Task: estimate the r2SCAN result for a neutral Si vacancy defect (Vac_Si) (site 3 of 7) in PdNi7GeSi7 [Pm] (32-atom supercell, elemental reference states).
Answer: ΔEf 1.7 eV

Q: What does HSE06 give for substitutional Ti on the Hf site (Ti_Hf) (next to 5 Hf, 4 Rh and 4 Zr) in ordered Hf1.5Zr0.5Rh [P4mm] (1 out of 12)?
A: The energy of substitution is 0.2 eV.

Q: What does PBEsol give for the (10-10) surface of Ti6CoS2 [P-62m] (11.6 Å film)?
A: The surface energy per unit area is 1.6 J/m^2.

Task: estimate the LDA result for substitutional In on the Ti site (In_Ti) in tistarite (Ti2O3) (1 out of 16).
Answer: density of states within about 0.4 eV of the Fermi energy 0.553 states/eV per atom

Q: What does r2SCAN+SOC give for a neutral Y vacancy defect (Vac_Y) in Y2TaNbSi2 [P-4m2] (24-atom supercell, elemental reference states) (remark: doubtful: it includes the strain energy of another functional's geometry)?
A: The ΔEf is 3.4 eV.

Task: estimate the BEEF-vdW result for a neutral F vacancy defect (Vac_F) (2-fold site) in Ra2MgF6 [I4/mmm] (45-site supercell).
Answer: calculated maximum gap around the Fermi energy 4.558 eV and calculated occupied-unoccupied gap 1.233 eV

Q: What does r2SCAN give for FeIr2Pd [R-3m]?
A: The calculated bandgap energy is 0.0 eV.

Q: What does PBEsol give for the (001) face of MgCo4Ge6 [I-42m] (4.3 Å slab)?
A: The surface energy per unit area is 1.7 J/m^2.